- Gd₂Mo₄Si₅ (Ibam): PBE+U ΔH_f -0.51 eV atom⁻¹
- ordered AlAs₀.₈₇₅P₀.₁₂₅ (Pmm2): DFT (PBEsol) ΔH_f -0.45 eV atom⁻¹
- Cs2RbCoF5 (P4/mbm): PBE+U ΔH_f -2.67 eV atom⁻¹
- Ga2TeSe (R3m): PET-OMAD-S+D3(BJ) (machine-learned potential) ΔH_f -0.36 eV atom⁻¹
- GdMn₄Zn₈ (I4/mmm): PBE+U ΔH_f -0.02 eV atom⁻¹
- ordered InSe₀.₇₅S₀.₂₅ (P3m1): PBE+D4 (remark: doubtful: it includes the strain energy of another functional's geometry) ΔH_f -0.50 eV atom⁻¹
- CdSc₄Te₇ (P-3m1): PET-OMAD-S (machine-learned potential) (remark: doubtful: it includes the strain energy of another functional's geometry) ΔH_f -1.02 eV atom⁻¹
- Na2Li2Se3S (P3m1): DFT (PBEsol) (remark: doubtful: it includes the strain energy of another functional's geometry) ΔH_f -0.80 eV atom⁻¹
- ordered Ge₀.₁Si₀.₉ (Cm): DFT (PBEsol) ΔH_f 0.00 eV atom⁻¹
- CrCoAs (P4/nmm): DFT (PBE) (remark: doubtful: it includes the strain energy of another functional's geometry) ΔH_f -0.04 eV atom⁻¹
- Pb₃HfTi₂O₉ (P-3m1): DFT (r2SCAN) ΔH_f -2.65 eV atom⁻¹
- GdAlB₄ (Cmmm): PBE+U ΔH_f -0.45 eV atom⁻¹
- Mo₃SnS₈ (P-6m2): r2SCAN+rVV10 (remark: doubtful: it includes the strain energy of another functional's geometry) ΔH_f -0.78 eV atom⁻¹
- ScInAl₂N₄ (Pm): revPBE (remark: doubtful: it includes the strain energy of another functional's geometry) ΔH_f -0.81 eV atom⁻¹
- ZrHf₂SiO₈ (Pm): DFT-LDA (remark: doubtful: it includes the strain energy of another functional's geometry) ΔH_f -3.51 eV atom⁻¹
- ZrSi₇C₈ (P3m1): DFT (r2SCAN) ΔH_f -0.25 eV atom⁻¹
- Pb₂ZrHfO₆ (Pm): DFT (PBEsol) ΔH_f -2.61 eV atom⁻¹
- rutile titanium(IV) oxide: DFT (r2SCAN) (remark: doubtful: it includes the strain energy of another functional's geometry) ΔH_f -3.31 eV atom⁻¹ [experiment: formation enthalpy = -944 kJ/mol (rutile, 298 K)]
- Cd₃HgS₃Se (Pm): DFT (PBE) (remark: doubtful: it includes the strain energy of another functional's geometry) ΔH_f -0.53 eV atom⁻¹
- BaPb₂P₂ (P-3m1): DFT-LDA ΔH_f -0.49 eV atom⁻¹
- germanium carbide (GeC) (Pm): DFT (r2SCAN) ΔH_f 0.77 eV atom⁻¹
- Pb₃ZrSn₂O₉ (Cmmm): DFT (PBEsol) ΔH_f -1.83 eV atom⁻¹
- cobalt(II) tellurite (CoTeO₃) (Pnma): PBE+U ΔH_f -1.41 eV atom⁻¹
- Hg₆S₅Se (P3m1): DFT (PBE) (remark: doubtful) ΔH_f -0.19 eV atom⁻¹
- ZrReS2Te2 (P-6m2): DFT-LDA ΔH_f -0.71 eV atom⁻¹
- ScInAlN₃ (I4mm): DFT-LDA (remark: doubtful: it includes the strain energy of another functional's geometry) ΔH_f -1.36 eV atom⁻¹
- SnPtS₄ (P-3m1): WC (remark: doubtful: it includes the strain energy of another functional's geometry) ΔH_f -0.42 eV atom⁻¹
- Ge₄S₂SeTe (I-4m2): DFT (PBE) ΔH_f -0.12 eV atom⁻¹
- AlBNAs (R3m): PBE+D3(BJ) ΔH_f -0.60 eV atom⁻¹
- PrCo6Ge6 (Cmcm): DFT (PBE) ΔH_f -0.28 eV atom⁻¹
- Li3Sb (P4/mmm): PET-OMat-S (machine-learned potential) ΔH_f -0.46 eV atom⁻¹
- Mg₂AsF (R3m): PET-MAD-S 1.6 (machine-learned potential) ΔH_f -1.54 eV atom⁻¹